| crystal | case | method | remark | result |
|---|---|---|---|---|
| O vacancy near the interface of orthorhombic HfO2(100) on amorphous Al2O3 | 2.8 Å into the orthorhombic HfO2 from interface 2, at a site bonded to 4 Hf, Fermi level at the VBM of orthorhombic HfO2, against O2 molecules | HISS | one site in one model; a nearby site is lower; a lower state of another sort isn't counted; not checked against measurements | formation energy of the defect with charge q = +2 -2.18 eV |
| SiH2CH3 on the Ni/Si-terminated NiSi(111) surface at an initial Si adatom coverage of 2.6 nm⁻² | in-plane cell area 1.16 nm² | r2SCAN+rVV10//rev-vdW-DF2 | the same calculation in rev-vdW-DF2 missed its lab check on clean surfaces | formation energy referenced to gas-phase CH4, SiH4 and H2 -0.53 eV; coverage-induced change in adsorption energy from the clean surface (positive if weaker) 0.28 eV |
| AlH(CH2CHCH2) adsorbed on the Al-terminated NiAl(100) surface | - | optB88-vdW//rev-vdW-DF2 | the same calculation in rev-vdW-DF2 missed its lab check; some starts fell apart, so it may be short-lived | energy of formation from Al(s), CH4(g) and H2(g) 1.08 eV |
| O2 as a molecular interstitial in an amorphous oxide with cation composition Ga:Zn = 1:1 | adjacent to a void, where the 0 charge state is a spin-triplet O2 molecule with one O coordinated to Zn at 2.33 Å and the other to no cation, EF at the conduction band edge, with respect to gaseous O2 | r²SCAN | a learned potential made the glass; not checked against measurements, and a related check on crystals missed; without dispersion; one site in one model; includes a lasting rearrangement of the glass | formation energy at charge -2 -1.32 eV |
| Si on Hf's site near the interface of HfO2 on Si(001) | 3.5 Å into the amorphous HfO2 from interface 1, the upper (001) face of Si against HfO2, at a site bonded to 8 O, Fermi level at the VBM of Si, against Si and hcp Hf | HSE06 | one site in one model; not converged with the cell's size; a hybrid's energy for a metal is a doubtful reference; not checked against measurements | formation energy of the defect with charge q = 0 2.73 eV |
| NH2NH adsorbed on Ir(111) precovered with 1.9 hfac per nm² | 1.61 nm² cell, hfac: hexafluoroacetylacetonate | rev-vdW-DF2 | this method missed its lab check on clean surfaces | ΔEf [NH3(g)/H2(g) reference] 0.10 eV |
| interstitial H near the interface of amorphous La2O3 on amorphous SiO2 | 3.5 Å into the amorphous SiO2 from interface 2, bonded to 1 O at charge +1, bonded to 1 Si at charge -1, Fermi level at the VBM of amorphous La2O3, against H2 molecules | r²SCAN | one site in one model; includes a wider rearrangement of the stack; not checked against measurements | formation energy of the defect with charge q = +1 -1.61 eV |
| SiH3SiH2 surface species on the silicon termination of C54-TiSi2(111) with C6H6 preadsorbed at an areal density of 1.7 nm⁻² | in-plane cell area 1.82 nm² | rev-vdW-DF2 | this method missed its lab check on clean surfaces | ΔEf [SiH4(g)/H2(g) reference] -0.60 eV |
| interstitial O in amorphous InGaZnO4 | at a site where it rests at charge 0 as a peroxide ion, with O bonded to Ga at 1.85 Å, In at 2.28 Å, In at 2.29 Å, and O bonded to Zn at 1.96 Å, In at 2.22 Å, Fermi level at the conduction band minimum, against ½O2 | HISS | a learned potential made the glass; not checked against measurements, and a related check on crystals missed; one site in one model; a lower form exists | formation energy at charge -2 -1.84 eV |
| NH2NH adsorbed on the Rh(211) surface precovered with 5.6 × 10^14 Cl atoms/cm² | in-plane cell area 1.07 nm² | r2SCAN+rVV10//rev-vdW-DF2 | the same calculation in rev-vdW-DF2 missed its lab check on clean surfaces; the slab's lower magnetic state isn't used | ΔEf [NH3(g)/H2(g) reference] 0.64 eV; coverage-induced change in adsorption energy from the clean surface (positive if weaker) 0.34 eV |
| O_i point defect near the interface of a-Al2O3 on a-In3GaZn2O8 | 2.8 Å into the amorphous In3GaZn2O8 from interface 1, bonded to 1 In + 1 O + 1 Zn at charge +2, bonded to 1 Al + 2 In + 1 Zn at charge -2, Fermi level at the VBM of amorphous In3GaZn2O8, against O2 molecules | HSE06 | one site in one model; its depth differs with its charge; not checked against measurements | formation energy of the defect with charge q = -1 3.18 eV; formation energy of the defect with charge q = -2 3.92 eV |
| CH2CH adsorbed on the Si/Ti-terminated Ti5Si3(0001) surface | - | optB88-vdW//rev-vdW-DF2 | the same calculation in rev-vdW-DF2 missed its lab check; the program warned about an electronic state; some starts fell apart, so it may be short-lived | ΔEf [CH4(g)/H2(g) reference] 0.79 eV |
| Cp adsorbed on Ni-terminated δ-Ni2Si(100) (axes b < a < c) precovered with 15.3 Si per nm² | in-plane cell area 1.05 nm² | optB88-vdW//rev-vdW-DF2 | the same calculation in rev-vdW-DF2 missed its lab check on clean surfaces | ΔEf [CH4(g)/H2(g) reference] 5.02 eV; coverage-induced change in adsorption energy from the clean surface (positive if weaker) 0.47 eV |
| Zr(N(CH3)2)3Cp adsorbed on Al-terminated D023-ZrAl3(110) | - | RPBE//rev-vdW-DF2 | the same calculation in rev-vdW-DF2 missed its lab check | formation energy E_f with respect to Zr(N(CH3)2)3Cp(g) 0.44 eV; formation energy referenced to solid Zr and gas-phase CH4, NH3 and H2 11.85 eV |
| interstitial H near the SiO2 interfaces with the +c and −c polar faces of 4H-SiC (interface model 3) | 2.4 Å into the amorphous SiO2 from interface 2, the C face, (000-1), of 4H-SiC against SiO2, bonded to 1 O at charge +1, bonded to 1 O at charge -1, Fermi level at the VBM of 4H-SiC, against H2 molecules | r²SCAN | one site in one model; its depth differs with its charge; not checked against measurements | formation energy of the defect with charge q = +1 -0.46 eV |
| near-interface H_i at the GaAs(110)/HfO2 interface | 1.7 Å into the amorphous HfO2 from interface 2, the lower (110) face of GaAs against HfO2, bonded to 1 O at charge +1, bonded to 1 Ga + 1 Hf at charge -1, Fermi level at the VBM of GaAs, against H2 molecules | HSE06 | one site in one model; not checked against measurements | formation energy of the defect with charge q = +1 -0.58 eV |